Calculated properties

compound & case & method & remark & ground-state IAO charge of Ge [e] \\
\hline
GeO2 on Ge(001) & Ge atom (bonded to 3 Ge at 2.49 to 2.50 Å; 3.9 Å from the defect's centre; 0.6 Å into the Ge from the interface) at interstitial H (charge -1; 2.6 Å into the amorphous GeO2 from the interface) in a stack & HSE06 & one small model of the interface; atoms move off their sites; the H stays a proton, with its electrons on the stack's own atoms & -0.14 \\
coherently strained Si$_{0.5}$Ge$_{0.5}$ on (001) silicon & Ge atom (bonded to 3 Si at 2.39 to 2.59 Å and 1 Ge at 2.51 Å; 2.1 Å from the defect's centre; 2.1 Å into the Si0.5Ge0.5 from the interface) at a Ge vacancy (charge -2; 0.7 Å into the Si0.5Ge0.5 from the interface) in a stack & HSE06 & one small model of the interface & -0.12 \\
(001)Ge/SiO$_{2}$ structure & Ge atom (bonded to 1 P at 2.40 Å and 3 Ge at 2.45 to 2.48 Å; bonded to the added P; 2.0 Å into the Ge from the interface) at a Ge dangling bond (backed by two Ge and one O) with P in place of the Ge (charge 0; 0.6 Å into the Ge from the interface) in a stack & HSE06 & one small model of the interface & -0.04 \\